{"formula": "In2AlP3", "sg": "Cm", "case": "(010) surface, 12.2 Å film", "xc": "HSE", "electron affinity [eV]": 3.95}
{"formula": "RbTl2Tb3S6", "sg": "C2/m", "xc": "HISS", "calculated band gap [eV]": 2.57}